formula & case & method & remark & result \\
\hline
La2O3(0001) (hexagonal, hydroxylated, 10.0 OH/nm²) & Cl atom (in Cl3Hf; bonded to Hf) of the adsorbed product of the step O-H* + HfCl4 → O-HfCl3* + HCl, coverage 0.83 × 10¹⁴ cm⁻² & r2SCAN+rVV10 & one of several forms of this termination; the surface is metastable, as it has a lower form; the product may have lower forms & r(Cl-Hf) 2.46 Å; perpendicular height above the outermost heavy atom of the adsorbate-free substrate 2.7 Å \\
Si(100)-(2×1):F with F–Si–Si–F dimers & Cl atom (bonded to Hf; one of 4 alike) of intact adsorbed HfCl4, coverage 0.85 × 10¹⁴ cm⁻² & r2SCAN+rVV10 & at best metastable, as a reacted form is lower & r(Cl-Hf) 2.30 Å; perpendicular height above the outermost heavy atom of the adsorbate-free substrate 3.0 Å \\
(0001)-oriented α-Al2O3 with its surface hydroxylated to 15.3 bridging OH per nm² & Cl atom (in Cl2Hf; bonded to Hf; accepting an H bond from O) of the adsorbed product of the step O-H* + O-HfCl3* → (O)2HfCl2* + HCl (earlier: HfCl4 binds at O-H and loses Cl as HCl), coverage 0.73 × 10¹⁴ cm⁻² & r2SCAN+rVV10 & the product may have lower forms & r(Cl-Hf) 2.52 Å; H···A hydrogen-bond length (accepted from O) 2.28 Å; perpendicular height above the outermost heavy atom of the adsorbate-free substrate 2.7 Å \\
bare Co(0001) slab & Cl atom (in Cl3Hf; bonded to Hf, and to Co of the surface) of the adsorbed product of the step HfCl4 → HfCl3* + Cl*, coverage 1.19 × 10¹⁴ cm⁻² & r2SCAN+rVV10 & the product may have lower forms & r(Cl-Hf) 2.38 Å; Cl–Co(surf) bond length 2.62 Å; perpendicular height above the outermost heavy atom of the adsorbate-free substrate 2.8 Å \\
AlN(0001), with NH2 on three in four of the top Al atoms and NH3 on the rest & Cl atom (bonded to Hf; accepting an H bond from N; one of 4 alike) of intact adsorbed HfCl4, coverage 1.00 per nm² & r2SCAN+rVV10 & the slab has an unscreened polarization field & r(Cl-Hf) 2.51 Å; H···A hydrogen-bond length (accepted from N) 2.38 Å; perpendicular height above the outermost heavy atom of the adsorbate-free substrate 2.6 Å \\
α-quartz SiO2(0001) with 9.7 geminal silanols per nm² & Cl atom (bonded to Hf; one of 4 alike) of intact adsorbed HfCl4, coverage 0.70 per nm² & r2SCAN+rVV10 & - & r(Cl-Hf) 2.35 Å; perpendicular height above the outermost heavy atom of the adsorbate-free substrate 2.9 Å \\
pristine monoclinic ZrO2(-111) & Cl atom (in Cl2Hf; bonded to Hf) of the adsorbed product of the step HfCl3* → HfCl2* + Cl* (earlier: HfCl4 dissociates at its bond to Cl), coverage 0.75 × 10¹⁴ cm⁻² & r2SCAN+rVV10 & the product may have lower forms & r(Cl-Hf) 2.33 Å; perpendicular height above the outermost heavy atom of the adsorbate-free substrate 3.1 Å \\
chlorinated monoclinic HfO2(-111), with 2.3 terminal Cl and 6.9 bridging Cl per nm² & surface Cl atom (bonded to Hf; level with the surface's top heavy atom; one of 3 alike) & r2SCAN+rVV10 & - & r(Cl-Hf) 2.42 Å \\
amorphous Ta2O5 with a surface OH density of 4.7 nm⁻² & Cl atom (in Cl2HHfO; bonded to Hf; accepting an H bond from O; one of 2 alike) of the adsorbed product of the step O-HfCl3* + H2O → O-HfCl2(OH)* + HCl (earlier: HfCl4 binds at O-H and loses Cl as HCl), coverage 0.79 × 10¹⁴ cm⁻² & r2SCAN+rVV10 & one small patch, and a learned potential made the glass; the surface is metastable, as it has a lower form; the product may have lower forms & r(Cl-Hf) 2.47 Å; H···A hydrogen-bond length (accepted from O) 2.41 Å; perpendicular height above the outermost heavy atom of the adsorbate-free substrate 0.4 Å \\
bare GaAs(110) & Cl atom (bonded to Hf, and to Ga of the surface; one of 2 alike) of intact adsorbed HfCl4, coverage 0.74 per nm² & r2SCAN+rVV10 & - & r(Cl-Hf) 2.44 Å; Cl–Ga(surf) bond length 2.60 Å; perpendicular height above the outermost heavy atom of the adsorbate-free substrate 1.5 Å \\
β-Si3N4(0001) with 6.0 OH and 6.0 NH per nm² & Cl atom (in Cl3Hf; bonded to Hf; one of 3 alike) of the adsorbed product of the step O-H* + HfCl4 → O-HfCl3* + HCl, coverage 0.67 per nm² & r2SCAN+rVV10 & the surface is metastable, as it has a lower form; the product may have lower forms & r(Cl-Hf) 2.32 Å; perpendicular height above the outermost heavy atom of the adsorbate-free substrate 2.7 Å \\
pristine (010) facet of Pnma NiSi (smallest lattice constant b) & Cl atom (bonded to Hf) of intact adsorbed HfCl4, coverage 0.89 × 10¹⁴ cm⁻² & r2SCAN+rVV10 & the thin slab distorts; the surface is metastable, as it has a lower form & r(Cl-Hf) 2.33 Å; perpendicular height above the outermost heavy atom of the adsorbate-free substrate 3.4 Å \\
GaN(10-10), with one NH2 on each top Ga and one H on each top N & Cl atom (in Cl3Hf; bonded to Hf; accepting an H bond from N; one of 3 alike) of the adsorbed product of the step N-H* + HfCl4 → N-HfCl3* + HCl, coverage 1.01 per nm² & r2SCAN+rVV10 & the product may have lower forms & r(Cl-Hf) 2.45 Å; H···A hydrogen-bond length (accepted from N) 2.44 Å; perpendicular height above the outermost heavy atom of the adsorbate-free substrate 1.3 Å \\
hydroxylated wz-ZnO(0001) (5.6 μ-OH nm⁻²) & Cl atom (in Cl3Hf; bonded to Hf) of the adsorbed product of the step O-H* + HfCl4 → O-HfCl3* + HCl, coverage 0.92 × 10¹⁴ cm⁻² & r2SCAN+rVV10 & the slab has an unscreened polarization field; the product may have lower forms & r(Cl-Hf) 2.36 Å; perpendicular height above the outermost heavy atom of the adsorbate-free substrate 3.9 Å \\